Calculated properties

Compound  Space group  observed  Functional  Result
Hf3Zr3MnTe2  P-62m, no. 189  -  r²SCAN  mean Bader charge (Hf) 0.78 e; mean Bader charge (Zr) 0.91 e; mean Bader charge (Mn) -1.67 e; mean Bader charge (Te) -1.70 e
La5ScAg6  Immm, no. 71  -  r²SCAN  elastic constant (C11) 77.5 GPa; elastic constant (C12) 50.5 GPa; elastic constant (C13) 35.6 GPa; elastic constant (C22) 80.4 GPa; elastic constant (C23) 46.7 GPa; elastic constant (C33) 75.8 GPa
Mn2FeB2  P4/mbm, no. 127  -  r²SCAN  states at the Fermi level 0.52 per eV per atom
La2GeS  I41/amd, no. 141  -  r2SCAN+rVV10  interband ε2 (0.5 eV) 29; interband ε2 (0.75 eV) 20; interband ε2 (1 eV) 16; interband ε2 (1.25 eV) 14; interband ε2 (1.5 eV) 12; interband ε2 (2 eV) 8.3
PdPtCuZn  F-43m, no. 216  -  r²SCAN  colour CIELAB (L*) 81; colour CIELAB (a*) -1; colour CIELAB (b*) 5; colour CIELAB (C*) 6
BaMgZn2Si2  P-3m1  -  r²SCAN  plasma frequency 2.35 eV; rms Fermi velocity 5.18 ×10⁵ m/s; resistivity times mean free path 50.4 ×10⁻¹⁶ Ω m²; lowest plasma frequency 2.13 eV; highest plasma frequency 2.46 eV; resistivity times mean free path along best axis 45.2 ×10⁻¹⁶ Ω m²
C10H11N3O3  Cc, no. 9  -  r2SCAN+rVV10  shear modulus 7.6 GPa; Young's modulus 19.5 GPa; Poisson ratio 0.29; density 1.54 g/cm³; hydrostatic bulk modulus 12.8 GPa; universal anisotropy index 2.6
Pd6Cu5Al  Cmmm, no. 65  -  r²SCAN  mean Bader charge (Pd) -0.52 e; mean Bader charge (Cu) 0.23 e; mean Bader charge (Al) 1.96 e
TiMo2Al  F-43m, no. 216  -  r²SCAN  states at the Fermi level per eV per atom of its element (Ti 3d) 1.85; states at the Fermi level per eV per atom of its element (Mo 4d) 0.77; states at the Fermi level per eV per atom of its element (Al 3p) 0.16
Ti2Mn2Fe2GeSi  P-4m2, no. 115  -  r²SCAN  site moments (Mn) 3.28 μB; site moments (Fe) 2.48 μB
K2ZrF6  C2/c  -  r2SCAN shifted to the HSE06 gap  onset of direct absorption at 1 per μm 8.40 eV; calculated onset above band gap 0.40 eV; onset of direct absorption at 10 per μm 8.75 eV; direct absorption at 589 nm 0.00 per μm; efficiency of an ideal solar cell 0.5 μm thick by direct absorption 0.0 %
berthierite (FeSb2S4)  -  -  r²SCAN  electron mass (along b) 0.97 m_e; electron mass (along a) 1.8 m_e; electron mass (along c) 5.0 m_e
Mn3TiSb2(PO4)6  P1, no. 1  -  HSE06  calculated band gap 2.09 eV
Ti2Ni  Fd-3m, no. 227  formation enthalpy = -83.68 kJ/mol (298 K)  r²SCAN  formation energy -0.28 eV/atom
cobaltic sulfate (Co2(SO4)3)  Pbcn, no. 60  -  HSE06  calculated band gap 2.53 eV
Ca2Mn2As2N  I4/mmm  -  r²SCAN  largest spin moment within a sphere 3.55 μB; best other order less best altermagnet -8.6 meV per magnetic atom